First-principles data

crystal	symmetry	method	result
Li2UNp2S6	C2/m	DFT (r2SCAN)	site moments (U) 2.06 μB; site moments (Np) 3.55 μB
CuIrTeO6	C2/c	r²SCAN+U	site moments (Cu) 0.69 μB; site moments (Ir) 0.48 μB
EuFeP2O7	P-1	r²SCAN+U	site moments (Eu) 6.72 μB; site moments (Fe) -3.41 μB
LiCeSn2Br8	P2/m	r²SCAN+U	site moments (Ce) 1.01 μB
Zr3Mn2Cu	P4/mmm	DFT (r2SCAN)	site moments (Mn) 3.71 μB; site moments (Cu) -0.03 μB
Fe2Rh5Pt	I4/mmm	DFT (r2SCAN)	site moments (Fe) 3.40 μB; site moments (Pt) 0.18 μB
TiNbNi14	P4/mmm	DFT (r2SCAN)	site moments (Ti) -0.15 μB; site moments (Nb) -0.10 μB
V6CoRu5	Immm	DFT (r2SCAN)	site moments (Co) 1.58 μB